* Be2 Cd3 Hg5 S2 Te8 (space group Pm, No. 6): DFT-HSE06 hole mass (harmonic mean over directions) 0.168 m_e, energy of mixing from Cd4BeSTe4 and Hg4BeSTe4 in the R3m structure -5.539 meV/atom
* Cd1 Hg2 S3 (space group Cc, No. 9): DFT-r2SCAN hole mass (harmonic mean over directions) 0.126 m_e
* S2 Se4 Sn3 (space group C2/m, No. 12): DFT (LDA) hole mass (harmonic mean over directions) 0.485 m_e, shear modulus (Hill average) 21.93 GPa, Young's modulus (Hill average) 55.19 GPa, Poisson's ratio (Hill average) 0.259
* ZrSn2S6 (space group P-31m), sheet, 1 layer: GLLB-SC hole mass (harmonic mean over directions) 0.544 m_e
* N1 Nb1 O1 (space group C2/m, No. 12): DFT (LDA) (remark: doubtful) hole mass (harmonic mean over directions) 1.220 m_e
* Sn4Te3S (space group Cmc21): rev-vdW-DF2 hole mass (harmonic mean over directions) 0.263 m_e, energy of mixing from SnS and SnTe in the Pnma structure 21.32 meV/atom
* Ba2 F4 O3 W1 (space group Cc, No. 9): DFT-PBEsol (remark: doubtful) hole mass (harmonic mean over directions) 2.555 m_e
* Al1 In1 Sc2 Se6 (space group Cm, No. 8): r²SCAN+D3(BJ) hole mass (harmonic mean over directions) 0.671 m_e
* Cl6 Mg1 V2 (space group C2/m, No. 12), two-dimensional (2D) nanosheet, 2-layer-thick film: HSE06+D3(BJ) (remark: not the ground state; doubtful) hole mass (harmonic mean over directions) 4.730 m_e
* Pb3 S1 Se1 Te2 Zn1 (space group Pm, No. 6): DFT-HSE06 (remark: doubtful) hole mass (harmonic mean over directions) 0.463 m_e
* Cs1 K1 Li2 Se4 Ti1 (space group P2, No. 3): DFT-PBEsol hole mass (harmonic mean over directions) 0.898 m_e, median energy of the optical transitions 5.199 eV, energy of mixing from K2Li2TiSe4 and Cs2Li2TiSe4 in the C222 structure 2.654 meV/atom
* I4 Li1 Sc1 (space group C2/m, No. 12): r²SCAN+D3(BJ) (remark: doubtful) hole mass (harmonic mean over directions) 0.961 m_e